Computed values

[r2SCAN+U] magnesium iron chromium oxide (MgFe3Cr8O16) in P-4m2, #115: K_0 = 191 GPa
[rev-vdW-DF2] Pd2AuTe6 in P-31m: net spin moment = 0.00 μB per atom
[r²SCAN] lanthanum platinum germanide (La2Pt3Ge) in Pmm2, #25: cell volume per atom = 22.7 A^3/atom
[r²SCAN] Mn-Sn compound Mn5Sn7 in I4mm, #107, (111) facet: surface energy σ = 0.71 J/m²
[r2SCAN+rVV10] thulium rhodium oxide (TmRhO3) in Pnma, #62, (010) facet (remark: may be polar): surface energy σ = 2.48 J/m²
[r²SCAN] Ba3As4O12 in Im-3m, #229: enthalpy of formation = -1.70 eV atom⁻¹
[r2SCAN+U] V5O9B in Cmc2_1, #36: theoretical smallest direct band-gap energy E_g,dir = 1.15 eV
[HSE] PSe2 in P2_1, #4: theoretical E_g = 1.67 eV
[HSE] La7Ta3W4O30 in P-1: net spin moment = 0.00 μB per atom
[HSE06 with spin-orbit coupling] Bi3AsTe6 in R3m, #160: bandgap calculated using HSE06 with SOC = 0.00 eV
[AMSET (on HSE06's bands)] potassium telluride (K5Te3) in I4/m, #87, wavelength: 850, thickness: 1500, diameter: 30, bias: 3, gap: HSE06, bands: hse06, hole mobility: 1.5 (remark: with an input set by hand): electron mobility (μ_e) in the PD = 17.6 cm²/Vs
[r2SCAN+U] SrZnCrP2O8 in P-1, #2: G-modulus = 43 GPa, modulus of elasticity = 110 GPa
[r²SCAN] Ni-Be compound NiBe2 in Fddd, #70: G-modulus = 79 GPa, modulus of elasticity = 205 GPa
[HSE06 with spin-orbit coupling where it matters, at 300 K] scandium indium sulfide (ScIn3S6) in R3, #146: HSE06 density-of-states hole mass m_dh = 2.75 m_0
[r2SCAN+U] K5NaNi5P8O28 in P1, #1 (remark: the magnetic order is undecided): net spin moment = 0.04 μB per atom
[r²SCAN] calcium holmium zirconium nitride (CaHo2ZrN4) in Fmm2, #42: calculated density = 7.72 g/cm^3, energy relative to competing phases = 33 meV/atom
[GGA-PBEsol] cerium ruthenium silicide (CeRu2Si2) in I4/mmm, #139: ħω_p (minimum over directions) = 1.89 eV, ω_p (maximum over directions) = 2.43 eV, rms Fermi velocity = 1.64 10⁵ m/s, ρλ figure of merit = 20.8 10⁻¹⁶ Ω m², ρλ figure of merit along the optimum axis = 16.2 10⁻¹⁶ Ω m², ρ_0λ along the worst transport axis = 24.3 10⁻¹⁶ Ω m²
[r2SCAN+rVV10] chalcopyrite LiGaTe2 in I-42d: enthalpy of formation = -0.72 eV atom⁻¹
[HSE] lithium tantalum oxide (Li2Ta4O11) in R-3c, #167: ε(0) = 48.3
[G0W0@r2SCAN (with r2SCAN's spin-orbit coupling added)] MgGeAs2 in I-42d, #122: theoretical offset of the smallest direct gap above the band gap in G0W0 with SOC = 0.00 eV
[r2SCAN+rVV10] AgCu2SbTe4 in I-42m: K_0 = 53 GPa
[TASK] potassium tantalum tungsten oxide (KTaWO6) in Ima2, #46: theoretical TASK lowest direct band gap minus fundamental band gap = 0.21 eV
[r²SCAN] tungsten aluminum boride (W2AlB2) in Cmmm, #65: highest Γ-point phonon frequency without LO–TO splitting = 734 cm^-1, frequency of the lowest-lying optical mode = 160 cm^-1, RMS phonon frequency = 406 cm^-1
[r2SCAN+rVV10] strontium gallium phosphide (Sr3GaP3) in Cmce, #64: K_0 = 53 GPa